Simulation summary

NaTl-type LiZn in Fd-3m by revPBE → density of states within about 0.2 eV of the Fermi level 0.312 states/eV per atom, mean Fermi velocity 10.09 10⁵ m/s
Mg3NP in Pnma by LDA → hole mass (harmonic mean over directions) 0.279 m_e